DFT results

The etch step (*Si)GeCl3 + Cl(g) → *Si• + GeCl4(g) (Cl• breaking the last Ge-Si back bond, from the Ge side; once the site has reacted with 2 Cl2; Ge in place of the reacting Si atom) on (2×1) Si(100) with Cl on every dimer atom, one each (lateral cell area of 1.18 nm²) was studied in HSE06-D3(BJ)//r2SCAN+rVV10 (remark: this method missed its lab check on barriers; a lower path may exist; includes the strain of a crowded layer; semilocal DFT tends to lower or remove radicals' barriers), where its activation barrier relative to the adsorbed state equals 0.57 eV.
Within HSE06, monoclinic HfO₂, space group P21/c, with Gd on 6.25% and Nb on 6.25% of cation sites (zero stress, one Hf₂₈Gd₂Nb₂O₆₄ special quasirandom structure (SQS)) (remark: not checked against measurements; 4f levels left out) is found to have a calculated band gap (counting any defect levels) of 4.61 eV.
wurtzite-type AlN with zinc substituted on 16.7% and zirconium on 16.7% of the cation sites ((0001) film, +2% biaxial strain, one Al₃₂Zn₈Zr₈N₄₈ SQS) was studied in LDA (remark: the same calculation in HSE06 missed its lab check), where its calculated band gap (counting any defect levels) equals 1.70 eV.
the reaction of adsorbed CH₃OH with adsorbed F to give adsorbed CH₃O and adsorbed HF on Mo(110) pre-covered with 7.1 F atoms per nm² (simulation cell of 1.12 nm² in the surface plane) was studied in harmonic transition-state theory on optB88-vdW//rev-vdW-DF2 (remark: the same calculation in rev-vdW-DF2 missed its lab check on clean surfaces' barriers; the layer rearranges into a higher form than its reference, and a lower one may exist; an adsorbed state may be short-lived), where its log₁₀(k_−1/s⁻¹), reverse step, per site with θ = 1 for each reacting adsorbate, T = 300 °C equals 11.0.
Within r²SCAN, the tantalum nitride TaN in P-6m2, no. 187 (WC-type phase, stretched in the [2-1-10] direction under uniaxial stress conditions) is found to have a true axial stress σt under 1% tensile strain of 5.75 GPa, a true axial stress σt under 2.5% tensile strain of 14.0 GPa, a true axial stress σt under 5% tensile strain of 26.5 GPa, a true axial stress σt under 7.5% tensile strain of 36.8 GPa, a true axial stress σt under 10% tensile strain of 45.5 GPa and a true axial stress σt under 12.5% tensile strain of 52.5 GPa.
Within r²SCAN, a Ga atom (bonded to 4 O; 3.37 Å from the defect) at an O vacancy holding one H (charge +1; as H on metal; the missing O was bonded to 2 In and 2 Zn; nearest metals In at 2.0 Å, Zn at 2.2 Å, In at 2.2 Å, Zn at 2.3 Å and Ga at 3.4 Å) in InGaZnO₄ (amorphous, low density, 5.24 g/cm³) (remark: such values missed their lab check; a learned potential made the glass) is found to have a NQCC C_Q for Ga-71 of 23.6 MHz and a quadrupole asymmetry parameter η of 0.06.
A C atom (in C5H10O2; bonded to 3 H and C; one of 3 alike) of reacted tBuCOOH (turned into C6H13O2 (with CH3 from the slab, on Si)) on amorphous SiO₂ surface at a coverage of 4.1 Si-CH₃ groups per nm² (at a coverage of 0.69/nm²) was studied in r2SCAN ΔSCF on r2SCAN+rVV10 geometries (remark: its lab check passed, but had no case like this; one small patch, and a learned potential made the glass; other products may be lower), where its C 1s XPS binding energy referred to the vacuum level of the surface before adsorption and calibrated to a single measured peak equals 289.46 eV.
Within r²SCAN, a B interstitial defect in ruthenium silicide RuSi in Pm-3m, no. 221 (lowest-energy site, B coordinated by 2 Si and 4 Ru, B from B₂H₆ with H₂ as by-product) (remark: not checked against measurements) is found to have a solution energy without ZPE correction of 2.90 eV and a dissolution energy including zero-point vibrational energy of 2.60 eV.
Within RPBE on r2SCAN+rVV10 geometries, one Mo atom on free-standing monolayer 1H-MoTe2 with one Mo vacancy (remark: not checked against measurements; leaving the opening costs more) is found to have a cross-layer diffusion barrier from the global-minimum site of 7.07 eV.
a free-standing HfO₂ slab (parent phase: polar orthorhombic Pca21, orientation: (011), cation layers: 8) ([001] polar axis, added O coverage of 1 per 37 Å² on each face, bound as peroxide) was studied in r2SCAN+rVV10 (remark: not checked against measurements; it may have no barrier to the lower form; only metastable; the k-mesh can miss a band edge), where its electron affinity χ of the positively poled surface, referenced to the bulk conduction band minimum equals 0.97 eV and its electron affinity E_vac − EC (bulk EC, surface with negative bound polarization charge) equals 2.17 eV.
the gas-phase dissociative electron attachment e⁻ + Te(NMe2)(OH) → Te(OH)⁻ + NMe2 was studied in PBE0-D3(BJ)//ωB97X-D3(BJ) (remark: not checked against measurements), where its reaction threshold energy from thermochemistry at 0 K equals 0.15 eV.
Within ωB97M-V//ωB97X-D3(BJ), the polar dissociation of an isolated InH₂F molecule to InHF⁺ and H⁻ by electron impact (remark: not checked against measurements) is found to have a reaction threshold energy from thermochemistry at 0 K of 9.86 eV.
the B20 CoSi(001) / one sheet of graphene / B20 CoSi(001) junction (bottom to top, 4:15:4 surface-cell match, max strain 1.5%, close-packed rows of each layer rotated 7° then 7° from the layer below, zigzag rows for the sheet) was studied in r2SCAN+rVV10 (remark: an idealized interface; a lower structure may exist), where its interlayer spacing (between the lower CoSi and the graphene) equals 3.61 Å, its shortest Si-C distance (between the lower CoSi and the graphene) equals 3.26 Å and its shortest Co-C distance (between the lower CoSi and the graphene) equals 3.23 Å.
polar orthorhombic (Pca21) ZrO₂ with Lu on 12.5% of the cation sites and Ta on 12.5% of the cation sites (at zero stress, single quasirandom Zr₂₄Lu₄Ta₄O₆₄ supercell without domain walls, tensor axes: 1 long axis, 3 along P (P = 0 in fluorite)) was studied in r2SCAN+rVV10 (remark: not checked against measurements), where its piezoelectric charge coefficient (d33) equals -2.7 pm/V, its piezoelectric charge coefficient (d31) equals -3.6 pm/V, its piezoelectric charge coefficient (d32) equals -2.6 pm/V, its piezoelectric charge coefficient (d15) equals -3.3 pm/V, its piezoelectric charge coefficient (d24) equals 8.7 pm/V and its d33,f (clamped film, along c) equals -4.64 pm/V.
Within ωB97M-V//ωB97X-D3(BJ), the gas-phase ion-pair formation e⁻ + Mo(EtCp)2H2 → Mo(EtCp)2H⁺ + H⁻ + e⁻ (remark: not checked against measurements; a ground state's spin is unsure) is found to have a reaction threshold energy from thermochemistry at 0 K of 7.81 eV.
Within ωB97M(2)//PBE0-D3(BJ), the gas-phase reaction GeH3(vinyl) → GeH4 + C2H2 (remark: not checked against measurements) is found to have an enthalpy of activation at 298 K (one step) of 388.8 kJ mol⁻¹.
gaseous MoCl2Br3⁻ (triplet, anion of: tribromodichloromolybdenum) was studied in PBE0-D3(BJ)//ωB97X-D3(BJ) (remark: the singlet is spin-contaminated, so the true gap is probably about twice this), where its singlet–triplet splitting ΔEST (singlet minus triplet, no ZPE) equals 0.35 eV.
interstitial N at the coincidence interface of NiAl(110) with Si-terminated 3C-SiC(111) (one solute atom per 1.16 nm², matched at 10:14 surface cells, rotated by 10.9°, SiC strained by 1.4% and -0.6%) was studied in r²SCAN (remark: this method missed its lab check; an idealized interface, with no sites tried inside the SiC; includes a transfer of charge that parted faces wouldn't have), where its Rice-Wang change in work of separation per solute atom, solute on the SiC fracture surface (negative if embrittling) equals 0.26 eV and its change in ideal work of separation per unit area on solute segregation, solute remaining on the SiC surface equals 0.04 J m⁻².
single Bi atom on S-deficient freestanding monolayer 1T-ZrS₂, one S atom removed from the top surface (at the first-order saddle point of the penetration path) was studied in r2SCAN+rVV10, where its out-of-plane position relative to the sheet center plane equals -1.48 Å, its QB(Bi) equals -0.07 e, its Hirshfeld magnetic moment of Bi equals 0.02 μB, its total magnetic moment equals 1 μB, its nearest-neighbor Bi–S distance equals 2.69 Å and its nearest-neighbor Bi–Zr distance equals 3.00 Å.
The etch step *NbOF + *F → NbOF2(g) (the Nb is an adatom, and takes F from the terrace) on Nb(110) with 3.3×10¹⁴ cm⁻² F adsorbed on the terrace (lateral cell area of 1.23 nm²) was studied in rev-vdW-DF2//r2SCAN+rVV10 (remark: not checked against measurements; its electronic state is in doubt; the open-shell product is less sure; the product is barely a minimum), where its energy to desorb the gaseous product equals 3.88 eV.
Within one-shot HSE06 on r2SCAN+rVV10 orbitals and geometries, an unsupported (10-10) nanosheet of 6 cation layers taken from the wurtzite polymorph of ZnO (P6_3mc) (2×1 in-plane cell, uptake of 1 H₂O per face per 34 Å²) (remark: not checked against measurements; sensitive to the arrangement of H) is found to have an ionisation potential shift relative to the clean slab (measured from the bulk valence band maximum, averaged over the two faces) of -0.35 eV.
Within B2GP-PLYP-D3(BJ)//ωB97X-D3(BJ), the polar dissociation of an isolated SiHFBrI molecule to SiHFI⁺ and Br⁻ by electron impact (remark: not checked against measurements) is found to have a reaction threshold energy from thermochemistry at 0 K of 8.39 eV.
Within ωB97M-V//ωB97X-D3(BJ), the gas-phase dissociative electron attachment e⁻ + BCl3(PMe3) → BCl3⁻ + PMe3 (remark: not checked against measurements) is found to have a reaction threshold energy from thermochemistry at 0 K of 0.84 eV.
Within r²SCAN, an O atom (bonded to 3 Hf at 2.06 to 2.10 Å; 3.5 Å into the monoclinic HfO2(010) from the electrode's outer plane) in a stack of monoclinic HfO2(010) between Mo(110) electrodes (remark: one small model of the interface) is found to have a net atomic charge of O from Bader analysis of the ground state of -1.34 e and a screening charge (electrons gained) on the core-hole atom in bands within roughly 1 eV of EF of 0.00.
C on the Ta site in ferroelectric LiTaO₃ in R3c, no. 161 was studied in HSE06 (remark: not checked against measurements), where its most positive stable charge equals 3 e and its minimum stable charge state equals -1 e.
Within ωB97M-V with measured sublimation enthalpies and rev-vdW-DF2's formation energy of the solid, the reaction 3 Ir(acac)(CO)2(g) + 10 SiH2I2(g) → Ir3Si5(s) + 3 CH3C(O)CHCCH2(g) + 5 SiI4(g) + 3/2 CO2(g) + 9/2 CO(g) + 10 H2(g) + 3/2 H2O(g) (acac: acetylacetonate) (remark: this method missed its lab check) is found to have a ΔH(298 K) of reaction of 0.70 eV.
Within r2SCAN ΔSCF on r2SCAN+rVV10 geometries, a surface Ru atom (bonded to 9 Ru, and to C and Ru of the adsorbate; 0.1 Å below the adsorbate-free surface's top heavy atom) beside reacted tricarbonyl(2,3-dimethylbutadiene)ruthenium (split into C8H10O2Ru (on Ru) and CO (on Ru)) on bare Ru(0001) (coverage 0.99 per nm²) (remark: its lab check passed, but had no case like this; other products may be lower) is found to have a Ru 3d5/2 core-level binding energy relative to EF (calibrated against one experimental peak) of 279.69 eV, a Ru 3d5/2 binding energy shift relative to the substrate peak of -0.30 eV, a Ru 3d5/2 CLS in the initial-state approximation, relative to the substrate peak of -0.32 eV and a relaxation contribution to the Ru 3d5/2 chemical shift with respect to the substrate peak of 0.02 eV.
germanium-doped In₂O₃ (Ia-3) containing 9.5×10²⁰ cm⁻³ of substitutional Ge_In (3.12% of that sublattice) (ordered array of neutral impurities, 6 nearest-neighbor O, pure host's r2SCAN lattice, local symmetry -3, spin-orbit coupling neglected) was studied in HSE06 on r2SCAN geometries (remark: not checked against measurements; another form is close in energy, and other methods may prefer it), where its impurity scattering potential for electrons (rms matrix element times cell volume) at q = 0.62 Å⁻¹ and 1.21 eV from the conduction band edge equals 53 eV Å³.
Within r²SCAN, the intrinsic I2 fault on the (0001) plane in gallium nitride GaN in P6₃mc, no. 186 (hole concentration 10×10²⁰ cm⁻³) is found to have a dilatation normal to the fault plane of 0.008 Å.
A surface Ga atom (bonded to 3 O, and to N of the adsorbate; 0.1 Å above the adsorbate-free surface's top heavy atom) beside the adsorbed product of the step SiMe3(NMe2) → SiMe3* + NMe2* on beta-Ga₂O₃ (010) (clean surface) (at a coverage of 0.73/nm²) was studied in r2SCAN ΔSCF on r2SCAN+rVV10 geometries (remark: its lab check passed, but had no case like this; the surface is metastable, as it has a lower form; the product may have lower forms), where its Ga 2p3/2 binding energy shift relative to the substrate peak equals 0.58 eV, its Ga 2p3/2 CLS in the initial-state approximation, relative to the substrate peak equals 0.71 eV and its relaxation contribution to the Ga 2p3/2 chemical shift with respect to the substrate peak equals -0.13 eV.
An F atom (bonded to C; one of 2 alike) of intact adsorbed CHF3 on bare alpha-Al₂O₃ (0001) (at a coverage of 0.73/nm²) was studied in HSE06 ΔSCF on r2SCAN+rVV10 geometries (remark: not checked against measurements), where its F 1s core-electron binding energy shift (ΔCEBE) relative to F bound to C in an isolated CHF₃ molecule equals -0.16 eV.
Within rev-vdW-DF2 with HSE06 band edges, a Zn interstitial defect in rhombohedral InSe (Δμi = 0 for all elements, relative to the elemental phases) (remark: a lower state may be missing; not checked against measurements) is found to have a formation energy (EF = Eg/2) of 1.00 eV and a lowest-formation-energy charge state at midgap of 2 e.